Sr2Au2Bi in Cmmm, (110) surface, 13.5 Å film; HSE06; density of states within about 0.2 eV of the Fermi level 0.251 states/eV per atom
Na2KP in Fm-3m, (110)-oriented surface, 7.6 Å thin film; r2SCAN; electron affinity 2.65 eV
germanium-I, substitutional Zn dopant, sublattice concentration 1/54; PBEsol; density of states within about 0.4 eV of the Fermi level 0.107 states/eV per atom
Ga2RuY6 in P-62m, (10-10)-oriented surface, 6.7 Å thin film; PBEsol; surface energy 1.18 J/m2